First-principles data

| Compound | Case | Method | Remark | Result |
|---|---|---|---|---|
| H₂* + O* → OH* + H* on Mo₅Si₃ (110), Si-terminated surface | - | RPBE//rev-vdW-DF2 | not checked against measurements | reaction energy (each species adsorbed separately) -0.28 eV |
| bare Cu(111) | reaction Cl* + AlMe2* → AlMe2Cl (ligand's removal by a reducing agent's fragment; following AlMe2Cl → AlMe2* + Cl*; the grafted Al is bonded to three Cu of the surface), 0.88 nm² cell | r2SCAN+rVV10 | not checked against measurements | reaction energy (to the separated products) 1.20 eV; reaction energy (to the adsorbed products, before desorption) -0.12 eV; desorption energy of the gaseous product 1.32 eV |
| amorphous SiO2 with 4.1 OH per nm² | reaction O-H* + O-InCl2* → (O)2InCl* + HCl (later ligand exchange; following O-H* + InCl3 → O-InCl2* + HCl; the grafted In is bonded to one O and one OH of the surface), 1.45 nm² cell | RPBE//r2SCAN+rVV10 | not checked against measurements; may be largely strain; one patch of a glass that a learned potential made | reaction energy (to the separated products) 1.44 eV; reaction energy (to the adsorbed products, before desorption) 1.43 eV; desorption energy of the gaseous product 0.01 eV |
| the reaction CH2CH* → CH2C* + H* on Al/Cu-terminated θ-CuAl2(101) | - | optB88-vdW//rev-vdW-DF2 | not checked against measurements; the surface itself rearranges | reaction energy (each species adsorbed separately) 0.50 eV |